Calculated properties

When InPt$_2$Tb [P6$_3$/mmc] is calculated with r2SCAN, the rigidity modulus is 41.4 GPa, the modulus of elasticity in tension is 113 GPa, the Poisson ratio is 0.36, the density ρ is 13.6 g/cm^3, the K is 135 GPa and the universal anisotropy index A^U is 0.21.
When IrNi$_2$Sr [R-3m] is calculated with r2SCAN, the ρλ figure of merit along the worst transport axis is 93.2 ×10⁻¹⁶ Ω m² and the spin polarisation of the current is 41 %.